DFT results

Within r2SCAN, a nickel substitutional on cobalt (Ni_Co) in cubic Laves phase TiCo₂ (1 in 16) is found to have an average DOS within approximately ±0.4 eV of the Fermi level of 1.314 states/eV per atom. A sheet of AuBr (space group P42/ncm) (1 layer) was studied in r2SCAN+D3(BJ) (remark: doubtful), where its mean NN distance equals 2.483 angstrom. Within GFN1-xTB (tight binding), ZrGeSi₄N₈ (space group No. 6) (remark: doubtful: the cell and its end members may not have kept one structure) is found to have a ΔH_mix relative to GeSi₂N₄ (P21/m) and ZrSi₂N₄ (P21/m) of -139.7 meV per atom. Within MACE-MPA-0 (machine-learned potential), the (110) Ni₃Sn₄ surface (space group No. 12) (7.8 Å film) is found to have a specific surface energy of 0.99 J/m2. Within SevenNet-l3i5 (machine-learned potential), Al2InGaTe3Se (space group Immm) is found to have a volume of 25.7 Å³/atom. Within r2SCAN, the (101̄0) Ba₂SrPt₃Sb₃ surface (space group No. 155) (4.5 Å film) (remark: doubtful: it includes the strain energy of another functional's geometry) is found to have a specific surface energy of 0.59 J/m2. A film with its surfaces parallel to the (112̄0) planes of TaNbC (about 9 Å thick, with W for the outermost Ta) was studied in r2SCAN, where its average DOS within approximately ±0.2 eV of the Fermi level equals 0.646 states/eV per atom. the (112̄0) In₂AlP₂As surface (space group No. 156) (8.3 Å film) was studied in HSE06@PBE, where its EA equals 3.69 eV.